Q: What does transition-state theory on optB88-vdW//r2SCAN+rVV10 give for the reaction Ru(EtCp)(dmpd) → C14H19Ru* + H* (by C-H scission; Ru(EtCp)(dmpd) = (2,4-dimethylpentadienyl)(ethylcyclopentadienyl)ruthenium) at a full inhibitor layer of (dimethylamino)trimethylsilane (bound by SiMe3(NMe2) → SiC5H14N* + ½ H2; 1.9 per nm²), less one molecule per cell, on clean (0001) facet of Ru (1.57 nm² surface unit cell, gas-phase pressure of 10 Pa) (remark: not checked against measurements; an unconfirmed saddle; with estimated vibrations)?
A: The log10 of the reverse rate constant in s⁻¹ (250 °C) is 5.5 and the log10 of the reaction probability per collision (250 °C) is 0.0.